| crystal | space group | method | calculated band-gap energy [eV] |
|---|---|---|---|
| Ta4Te10W | #160 | N12 | 0.00 |